DFT results

formula; system; theory; length of the new Ti-Si bond in the product [Å]
Si(100)-(2×1):H, one H per surface dimer atom; reaction Si-H* + Ti(NMe2)4 → Si-Ti(NMe2)3* + HNMe2 (ligand exchange on a hydrogen-ended surface), 1.18 nm² supercell; r2SCAN+rVV10; 2.69